First-principles data

crystal, space group, theory, remark, formation enthalpy [eV/atom], measured
MnTiCl6, R-3, DFT-r2SCAN, -, -1.69, -
scandium vanadium phosphide Sc₄VP₅, "Immm, No. 71", DFT-r2SCAN, -, -1.45, -
intermetallic Mg₄GaPb, "Fd3̄m, No. 227", DFT-r2SCAN, -, -0.14, -
Ca2BiTaO6, Fm-3m, DFT-HSE06, -, -2.34, -
barium scandium bismuth oxide Ba₃ScBi₂O₉, "P3̄m1, No. 164", DFT-PBEsol, -, -2.33, -
Sn2GeC, I-42d, SevenNet-0 (machine-learned potential), -, 0.62, -
Hf₂V₆SiGe₃, "C2, No. 5", PET-OMat-S (machine-learned potential), -, -0.30, -
intermetallic BaZnPb₂, "I4/mmm, No. 139", vdW-DF2, doubtful: it includes the strain energy of another functional's geometry, -0.29, -
intermetallic Ni₈AuAgSn₂, "P3m1, No. 156", DFT (LDA), doubtful: it includes the strain energy of another functional's geometry, -0.03, -
ZnAlNSe, "R3m, No. 160", DFT-r2SCAN, -, -0.71, -
intermetallic CrFeIr₂, "Pmmm, No. 47", DFT (LDA), -, -0.13, -
zinc(II) selenide, "P6₃/mmc, No. 194", r2SCAN+D3(BJ), -, -0.52, "ZnSe (F-43m): formation enthalpy -163 kJ/mol, or -0.845 eV/atom (298 K)"
niobium cadmium iodide NbCdI₄, "C2/m, No. 12", BEEF-vdW, doubtful: it includes the strain energy of another functional's geometry, -0.50, -
hafnium ditelluride, "P6₃/mmc, No. 194", rVV10, -, -0.62, -
VCu2, Immm, WC, doubtful: it includes the strain energy of another functional's geometry, 0.12, -
Zn2PbTe4, I-42m, PBEsol+D3(BJ), doubtful: it includes the strain energy of another functional's geometry, -0.09, -
intermetallic Zr₆PdBi₂, "P6̄2m, No. 189", DFT-PBEsol, -, -0.46, -
intermetallic KGa₆, "Pm3̄m, No. 221", vdW-DF2, -, 0.01, -
orthorhombic beryllium silicon nitride, "Pna2₁, No. 33", DFT-PBEsol, -, -1.37, -
scandium gold oxide Sc₃AuO₆, "P1̄, No. 2", MACE-MPA-0 (machine-learned potential), -, -2.78, -
Li₂HgGeS₃Se, "Cm, No. 8", AM05, -, -0.73, -
Ag2PtI3Br, Amm2, DFT-PBEsol, -, -0.20, -
Mn3Pt12Cu, P4/mmm, r2SCAN+rVV10, -, -0.43, -
InB₄P₅, "R3m, No. 160", DFT-r2SCAN, -, -0.25, -
zirconium zinc cadmium nitride Zr₄ZnCdN, "P1̄, No. 2", SOGGA, doubtful: it includes the strain energy of another functional's geometry, -0.70, -
calcium gallium antimonide CaGa₂Sb, "P4/mmm, No. 123", DFT-r2SCAN, -, -0.38, -
gold silver phosphide Au₅AgP, "P4/mmm, No. 123", DFT-r2SCAN, -, 0.08, -
H₄MnAs₃NS₆, "R3, No. 146", PET-OMat-S (machine-learned potential), -, -0.31, -
barium iridium oxide Ba₆IrO, "P3̄1m, No. 162", DFT-HSE06, -, -0.68, -
Ca3SiN3, R-3, DFT-r2SCAN, -, -1.28, -
Sr2GeO4, I4/mmm, TM, -, -2.60, -
Ba2Sc2O5, P4/mmm, DFT-PBEsol, -, -3.21, -